Computed values

Task: estimate the HSE06 on r2SCAN geometries result for a Zn atom (with a share of the trapped electrons; neighbours O at 2.00, 2.00 and 2.40 Å; nearest metal In at 2.61 Å; 3.88 Å from the defect) at interstitial H (charge -1; as a hydroxyl; nearest metals Zn at 2.3 Å, Ga at 2.3 Å, In at 2.6 Å, In at 2.8 Å and In at 2.8 Å) in reduced-density amorphous InGaZnO4 (ρ = 4.75 g cm⁻³) (remark: such values missed their lab check; a learned potential made the glass; it may ionize in a larger cell; metals trap two of the electrons, and in HSE06 such forms are almost never as stable as charge +1; includes a lasting rearrangement of the glass).
Answer: ⁶⁷Zn C_Q 30.2 MHz and asymmetry parameter η of the electric field gradient tensor 0.50